DFT results

With r2SCAN + spin-orbit coupling, we obtain for C16H11BrCl2O2 (space group P-1) a valence spin splitting of 0.00 meV, a valence spin splitting coefficient α of 0.00 eV Å, a conduction spin splitting of 0.00 meV and a conduction spin splitting coefficient α of 0.00 eV Å.